Simulation summary

Hf₀.₅Zr₀.₅O₂ (polar orthorhombic, No. 29) doped with V on 12.5% of cation sites and N on 6.25% of anion sites (no applied stress, one SQS realization with cell contents Hf₁₄Zr₁₄V₄O₆₀N₄) was studied in r2SCAN+rVV10 (remark: not checked against measurements), where its a-axis length equals 5.298 Å, its unit-cell parameter b equals 5.009 Å and its lattice parameter c equals 5.056 Å.

Butylphosphonic acid adsorbed on bare Cu(111) surface (supercell area of 1.48 nm²) was studied in r2SCAN+rVV10, where its adsorption-induced change in cell dipole moment, positive with the positive end outward equals 0.58 e Å, its work function change upon adsorption equals -0.71 eV, its ZPE correction to E_ads equals -0.01 eV and its harmonic ΔS of adsorption at 250 °C and 1 bar equals -201 J/(mol K).

Within ωB97X-D3(BJ), gaseous AsMe2(NCO)⁺ (doublet, cation of: (isocyanato)dimethylarsine) is found to have a Hirshfeld charge on As of 0.61 e, a Hirshfeld group charge of each methyl ligand of 0.18 e, a Hirshfeld charge on the isocyanato ligand of 0.03 e, a spin population (Hirshfeld) of the arsenic atom of 0.61, a Hirshfeld fragment spin population per methyl ligand of 0.11 and a Hirshfeld spin population on the isocyanato ligand of 0.18.

Within r2SCAN molecular dynamics, the recoil ejection of SiH2 from the surface of bare p(2×2) buckled-dimer (100) surface of silicon modified by adding 10.2 hydrogen atoms per square nanometer (recoil: 6.548 eV to whole SiH₂, direction: outward normal, Si-Si bonds to surface: 2, depth of group's Si below highest atom: 1.27 Å, cell: 1.18 nm², temperature: 0 K, one trajectory) is found to have a restoring force on the SiH₂ group at t = 8.41 fs of 3.05 eV/Å, a restoring force on the SiH₂ group at t = 18.07 fs of 3.62 eV/Å, a restoring force on the SiH₂ group at t = 29.02 fs of 3.28 eV/Å, a restoring force on the SiH₂ group at t = 45.3 fs of 2.20 eV/Å, a restoring force on the SiH₂ group at t = 73.9 fs of 0.8 eV/Å and a restoring force on the SiH₂ group at t = 124.5 fs of 0.14 eV/Å.

The substitutional Ti-Ti pair on Ir sites in Ir in Fm3̄m (cell with 108 lattice sites, actual separation 4.73 Å, nominal site separation 4.72 Å, 2 mutual host neighbours) was studied in RPBE on rescaled r2SCAN geometries (remark: the same calculation in r2SCAN missed its lab check on indium's pairs in Cu and Ag; the interaction reaches far, so further shells and periodic images may matter), where its binding energy of the complex (positive if association is favoured) equals -0.098 eV.

rutile TiO2 with 1 Ge for Ti in 8 formula units ((101) film clamped to the lattice of RuO2, space group P-1) was studied in DD-PBE0 on r2SCAN+rVV10 geometries (remark: not checked against measurements), where its computed electronic band gap equals 3.15 eV.

oxygen vacancy occupied by one hydrogen atom in amorphous InGaZnO₄ (quench rate 3 K/ps) (mean across sites) was studied in DFT-r2SCAN (remark: a learned potential made the glass; not checked against measurements), where its reaction energy per H for filling the vacancy from H₂ gas (negative = favorable), charge state 0 when empty and +1 when filled, Fermi level at the CBM equals -0.58 eV and its reaction energy per H for filling the vacancy from H₂ gas (negative = favorable), charge state +2 when empty and +1 when filled, Fermi level at the CBM equals -0.49 eV.

Within PBEsol on r2SCAN geometries, dissolved Ti in NiSi in Pnma (rich limits set by the pure elements or spontaneous vacancies, ignoring other compounds) (remark: not checked against measurements) is found to have an equilibrium interstitial diffusion activation energy Q in the Ni-rich limit, measured from its lowest-energy site of 4.49 eV and an equilibrium interstitial diffusion activation energy Q in the Si-rich limit, measured from its lowest-energy site of 3.81 eV.

Ta(NH₃)Br₃* → Ta(NH₂)Br₃* + H* on the N-terminated ε-TaN(101̄1) surface was studied in RPBE//rev-vdW-DF2, where its Ea from the adsorbed reactant equals 1.00 eV.

the reaction CH3CHC* → CH2CHC* + H* on Mo/N-terminated β-Mo2N(001) was studied in harmonic transition-state theory on rev-vdW-DF2 (remark: this method missed its lab check on barriers), where its log₁₀ of the forward rate constant kf (s⁻¹) at 200 °C equals 6.1, its log₁₀ of the forward rate constant kf (s⁻¹) at 300 °C equals 7.3 and its log₁₀ of the forward rate constant kf (s⁻¹) at 400 °C equals 8.1.

Within B2GP-PLYP-D3(BJ)//ωB97X-D3(BJ), the electron-induced dipolar dissociation of gaseous SnH(NH₂)₂ into SnH(NH₂)⁺ and NH₂⁻ (remark: not checked against measurements) is found to have a thermochemical onset at 0 K of 9.36 eV.

Within transition-state theory on ωB97M-V//r2SCAN+rVV10, the reaction N-H* + Hf(MeCp)2Me(OMe) → N-Hf(MeCp)2(OMe)* + CH4 (Hf(MeCp)2Me(OMe) = methoxo(methyl)bis(methylcyclopentadienyl)hafnium) at a full inhibitor layer of acetylacetone (enol) (bound by Hacac + NH2* → C5H7O2* + NH3; 3.4 per nm²) on amorphous Si₃N₄ with 4.3×10¹⁴ cm⁻² NH₂ and 4.3×10¹⁴ cm⁻² NH (in-plane cell area 1.16 nm², pressure of the gas 10 Pa) (remark: not checked against measurements; from a constrained structure, not a true saddle; its edge-sharing tetrahedra may be unusually reactive; one patch of a glass that a learned potential made; the final products' energy is unknown; the slab has a lower form; with estimated vibrations) is found to have a common logarithm of the net per-site reaction rate in s⁻¹ at 150 °C, competition from other reactions ignored of -88.5, a common logarithm of the net per-site reaction rate in s⁻¹ at 250 °C, competition from other reactions ignored of -72.5 and a common logarithm of the net per-site reaction rate in s⁻¹ at 350 °C, competition from other reactions ignored of -61.6.

Within B2GP-PLYP-D3(BJ)//ωB97X-D3(BJ), the gas-phase ion-pair formation e⁻ + MoClBr2 → MoClBr⁺ + Br⁻ + e⁻ (remark: not checked against measurements) is found to have a thermochemical onset at 0 K of 8.62 eV.

the gas-phase oxidative addition Mo(CH2CHCH2)Cp(CO) + SiH2Cl2 → Mo(CH2CHCH2)(SiH2Cl)CpCl(CO) was studied in PW6B95-D3(BJ)//ωB97X-D3(BJ) (remark: the same calculation in ωB97M-V missed its lab check on transition metals' reaction enthalpies), where its enthalpy change from reactants to products at 298 K equals -100.0 kJ mol⁻¹.

the elementary step CH₃CH₂CH₂* + * → CH₃CHCH₂* + H* on Mo(110) was studied in RPBE//rev-vdW-DF2 (remark: not checked against measurements), where its ΔEr (each adsorbed species calculated separately) equals -0.36 eV.

the gas-phase dissociative ionization e⁻ + AsH2(NHMe) → AsH2⁺ + NHMe + 2 e⁻ was studied in PBE0-D3(BJ)//ωB97X-D3(BJ) (remark: not checked against measurements), where its thermochemical onset at 0 K equals 11.92 eV.